First-principles data

According to MACE-MPA-0 (machine-learned potential), CoMn2Zn (P4mm, no. 99) has a bulk modulus of 105 GPa.
According to r2SCAN, Al2O3S3Si2 (P1, no. 1) has a bulk modulus of 106 GPa.
At the MACE-MPA-0 (machine-learned potential) level, Ca12O4Si3Sn (Pm, no. 6) (remark: doubtful) shows a bulk modulus of 60 GPa.
According to PBEsol, CrGa5Ti6 (Immm, no. 71) has a bulk modulus of 136 GPa.
According to rVV10, AsCr2PS8 (Cm, no. 8) has a bulk modulus of 34 GPa.
According to MACE-MPA-0 (machine-learned potential), LaPdAgSn2 (P4/nmm) has a bulk modulus of 78 GPa.
At the MACE-MPA-0 (machine-learned potential) level, Pb5RuSn3 (Amm2, no. 38) shows a bulk modulus of 45 GPa.
According to PET-OMat-S (machine-learned potential), V2IrCo2 (P4/mbm) has a bulk modulus of 234 GPa.